DFT results

Crystal & System & Functional & Remark & ΔH_298 with respect to the isolated reactants [kJ mol⁻¹] \\
\hline
an intermediate of the gas-phase ligand exchange Ga(C2H5)3 + Ga(CH3)3 → Ga(C2H5)2(CH3) + Ga(C2H5)(CH3)2 & singlet, with both the old and the new bonds, off the path & ωB97M-V//ωB97X-D3(BJ) & not checked against measurements & -25.2 \\
pre-reaction complex of the gas-phase oxidative addition MoI$_4$ + N$_2$H$_4$ → Mo(NH$_2$)$_2$I$_4$ & triplet & ωB97M-V//ωB97X-D3(BJ) & not checked against measurements & -106.9 \\
reactant complex of the gas-phase oxidative addition Ir(MeCp) + Cl2 → Ir(MeCp)Cl2 & triplet & ωB97M-V//ωB97X-D3(BJ) & not checked against measurements; strong spin-orbit coupling is left out & -11.8 \\
intermediate of the gas-phase ligand exchange Ir(acac)(cod) + AlCl3 → Ir(cod)Cl + Al(acac)Cl2 & singlet, with both the old and the new bonds; acac: acetylacetonate, cod: 1,5-cyclooctadiene & ωB97M-V//ωB97X-D3(BJ) & not checked against measurements & -145.3 \\
reactant-side complex (gas-phase protolysis, PtF$_6$ + N$_2$H$_4$ → Pt(NH$_2$NH)F$_5$ + HF) & triplet & PBE0-D3(BJ)//ωB97X-D3(BJ) & not checked against measurements; strong spin-orbit coupling is left out & -323.8 \\
the reactant complex of the gas-phase protolysis RuOF4 + HCOOH → RuO(HCOO)F3 + HF & singlet & ωB97M-V//ωB97X-D3(BJ) & not checked against measurements & -57.9 \\
the product complex of the gas-phase protolysis InF2I + HI → InFI2 + HF & singlet & PW6B95-D3(BJ)//ωB97X-D3(BJ) & not checked against measurements & -138.5 \\
reactant-side complex (gas-phase protolysis, InF$_3$ + H$_2$O$_2$ → In(OOH)F$_2$ + HF) & singlet & PBE0-D3(BJ)//ωB97X-D3(BJ) & not checked against measurements & -92.5 \\
the reactant complex of the gas-phase ligand exchange Cu(P(CH3)3)Cp + Al(CH3)3 → Cu(P(CH3)3)(CH3) + Al(CH3)2Cp & singlet & r2SCAN-D4//ωB97X-D3(BJ) & not checked against measurements & -39.5 \\
the reactant complex of the gas-phase abstraction HfCl4 + GeH3 → HfCl3 + GeH3Cl & doublet & PW6B95-D3(BJ)//ωB97X-D3(BJ) & not checked against measurements; strong spin-orbit coupling is left out & -24.7 \\
intermediate of the gas-phase reaction CoCp(CO)2 + SiF(OSiH3)3 → CoF(CO)2 + Si(OSiH3)3(cyclo[CHCHCHCHCH]) & singlet, with both the old and the new bonds; second reactant: a molecular model of a fluoride; surface modeled: silica & PW6B95-D3(BJ)//ωB97X-D3(BJ) & not checked against measurements & 197.9 \\
the reactant complex of the gas-phase ligand exchange Ti(N(CH3)2)3Cp + AlH3 → TiH(N(CH3)2)3 + AlH2Cp & singlet & r2SCAN-D4//ωB97X-D3(BJ) & not checked against measurements & -120.7 \\